First-principles data

crystal	symmetry	case	theory	remark	result
wurtzite ZnO	P63mc	Ag on Zn's site next to N on O's site, charge -1, spin 1/2, about C3v symmetry, nucleus: Zn with 4 O at 1.97 to 2.01 Å, 2.96 Å from the atom with the most spin	DFT-HSE06	the isotropic part lacks core polarization	principal component of A(⁶⁷Zn) with the smallest absolute value -1.80 MHz; principal component of A(⁶⁷Zn) with the second-largest absolute value -2.73 MHz; zinc-67 hyperfine interaction along the principal axis of strongest coupling -2.73 MHz
IGZO	P2/m, monoclinic	O–Hf defect pair (O_i–Hf_In), cation-ordered structure, In site coordinated by 6 O, average distance 2.19 Å, total magnetic moment 0 μB for q = +1 and 1 μB for q = 0, metastable configuration for q = +1	DFT-HSE06	one charge is never the lowest (negative U)	mass-weighted displacement ΔQ between charge states +1 and 0 4.23 amu^½ Å; largest atomic displacement between the +1 and 0 charge states 0.32 Å
amorphous In-Ga-Zn-O (In:Ga:Zn = 5:1:6)	-	O atom (bonded to 1 In, 1 Ga and 2 Zn; 2.72 Å from the defect) at interstitial H (charge -1; as H on metal; nearest metals Zn at 1.7 Å, In at 1.9 Å, Zn at 2.2 Å, Zn at 3.3 Å and Zn at 3.3 Å)	DFT-r2SCAN	not checked against measurements; a learned potential made the glass; usually not the lowest form at this charge; without the cell's charged background, about 0.2 eV higher per unit of positive charge; with the core hole its sign may differ	initial-state O 1s core-level binding energy shift relative to the O average in the defect-free film 0.32 eV; initial-state O 1s core-level binding energy shift relative to the same atom in the defect-free structure -0.57 eV
wurtzite GaN	P63mc	Zn on Ga's site next to interstitial F, in its lowest form at each charge	DFT-r2SCAN	not checked against measurements	relaxation volume ΔV_rel of the 0 charge state 11.5 Å3; slope of the defect formation energy versus biaxial strain in the (001) plane (tensile positive) for charge state 0 -255 meV/%; strain derivative of the defect formation energy for uniaxial stress along [100] (tensile strain positive), charge state 0, minimum over defect orientations -133 meV/%; dE_f/dε for uniaxial stress ∥ [100] (ε > 0 in tension, q = 0, max. over orientations) -36 meV/%
bare Ir(111) substrate	-	ordered monolayer of the thiol C11H24S (R-SH → RS* + ½ H2, R = undecyl), 2-molecule cell, 4.49 molecules/nm²	rev-vdW-DF2	not checked against measurements	surface work function prior to functionalisation 5.78 eV
Ta–O bond cleavage in TaO(OH)2-OTaO(OH)2 (a cluster model of Ta2O5) by OH⁻ in aqueous solution	-	hydrolysis in 1 M etchant with 2 extra explicit solvent waters	r²SCAN-D4/SMD//B3LYP-D4	this method missed its lab check; rough, as its top isn't a saddle; the metal has fewer neighbors than in many solids, so may react far more easily than its film; the metal may hold too few waters; ωB97M-V's barriers on metals are below measured ones; forms with a further bridge, which can be much lower, were left out	Δ‡G at 25 °C (greatest increase from the reactants or any preceding local minimum) 44.9 kJ mol⁻¹; log10 of the Eyring rate constant per bond (s⁻¹) at 25 °C and 1 M etchant 4.9
amorphous In-Ga-Zn-O (In:Ga:Zn = 2:1:3)	-	In atom (neighbours O at 2.06, 2.07, 2.12, 2.28 and 2.51 Å; nearest metal Ga at 2.90 Å; 4.53 Å from the defect) at an O vacancy with one H 2.9 Å away (charge 0; as H on metal; the missing O was bonded to 3 In; the metals nearest to the vacant site are In at 2.1 Å, In at 2.5 Å, In at 2.6 Å, Ga at 2.7 Å and Ga at 3.1 Å)	DFT-r2SCAN	a learned potential made the glass; the structure isn't a minimum in HSE06; it may ionize in a larger cell; this form is never the stable one in HSE06	spin-up minus spin-down s-electron count in the atomic PAW sphere 0.003 electrons; p-projected spin density integrated over the atomic PAW sphere 0.000 electrons; on-site d spin population (PAW sphere) 0.000 electrons
α-Al2O3	R-3c	Na on Al's site, charge +1, spin 3/2, about C3 symmetry, nucleus: O with 4 Al at 1.87 to 2.03 Å, 2.17 Å from the atom with the most spin, mean of 3 alike	PBEsol on HSE06 geometries	the ground state is unsure	isotropic hyperfine interaction with the oxygen-17 nucleus -11.3 MHz; anisotropic ¹⁷O hyperfine coupling constant b (A∥ = a + 2b) -14.6 MHz; e²qQ/h for ¹⁷O -4.45 MHz; site spin magnetisation (Voronoi-cell integration) 0.271 electrons
the reaction Ru(hfac)2(CO)2* → Ru(hfac)2(CO)* + CO* on Ru(0001) precovered with 23.9 B per nm²	-	1.59 nm² cell, hfac: hexafluoroacetylacetonate	r²SCAN+rVV10//rev-vdW-DF2	the same calculation in rev-vdW-DF2 missed its lab check on clean surfaces' barriers; the barrier may be too high, as the path starts above the reactants' lowest state; the search may have missed a lower arrangement of the layer	forward barrier E_a,fwd, referenced to the adsorbed reactant 1.53 eV; transition-state level on the energy profile, with the gas-phase reactant as zero 0.17 eV; change in transition-state energy from the clean surface, with both energies relative to the gas 4.15 eV
protonolysis reaction Sn(CH3O)Cl(g) + CH3OH(g) → Sn(CH3O)2(g) + HCl(g)	-	-	ωB97X-D3(BJ)	-	r(Sn–O) for the bond formed in the first product 1.98 Å; BO_Mayer(Sn–O) of the new bond in product 1 0.87; partial atomic charge (Hirshfeld) on Sn in product 1 0.51 e; interatomic distance R(H-Cl) of the newly created bond in the second product 1.28 Å; H–Cl Mayer bond order in the second product (new bond) 0.99
boron nitride	F-43m, cubic	vacancy–Y defect pair (V_B–Y_B), in the lowest-lying minimum on its diffusion path	DFT-r2SCAN	not checked against measurements	lowest principal value of the defect elastic dipole, q = -3, Fermi energy at the valence-band maximum (expansion positive) 24.7 eV; P_2 (principal elastic dipole components ordered P_1 ≤ P_2 ≤ P_3, positive = expansive), q = -3, E_F = E_VBM 57.5 eV; highest principal component of the elastic dipole tensor, P_max (charge state -3, Fermi level at the valence band maximum, positive for expansion of the host) 69.4 eV
perovskite SrZrO3 with 1 Sc for Zr and 1 F for O in 8 formula units	-	lowest arrangement found, stress-free, space group P1, pseudocubic axes a ≤ b ≤ c	DFT-PBEsol	not checked against measurements; the cell is polar, so this may be a frozen ferroelectric's response; includes local shifts around the defects	ionic polarisation (point-charge model, formal valences) 1.7 μC/cm2